Calculated properties

amorphous InGaZnO4, In atom (bonded to 6 O; 3.86 Å from the defect) at an O vacancy holding two H (charge 0; as two H on metals; the missing O was bonded to 2 Ga and 1 Zn; nearest metals Ga at 1.7 Å, Ga at 1.9 Å, Zn at 2.0 Å, Zn at 3.8 Å and In at 3.9 Å) by LAK on r²SCAN geometries (remark: such values missed their lab check, which had only other elements; a learned potential made the glass; the sign means little, as η is near 1) -> QCC C_Q for In-115 -216 MHz
non-crystalline In–Ga–Zn oxide with [In]:[Ga]:[Zn] = 3:1:1, In atom (bonded to 6 O at 2.11 to 2.34 Å), defect-free, quenched sample 4 by LAK on r²SCAN geometries (remark: such values missed their lab check, which had only other elements; a learned potential made the glass; the sign means little, as η is near 1) -> QCC C_Q for In-115 -173 MHz